Formula & Space group & Functional & Formation energy [eV per atom] \\
\hline
RbN & P-62m & r²SCAN & -0.02 \\
Sr4SnTe5 & I4 & r2SCAN+rVV10 & -1.67 \\
ZrW4B5 & Cmcm & r²SCAN & -0.47 \\
Ni2CoS6 & P-3 & r²SCAN & -0.43 \\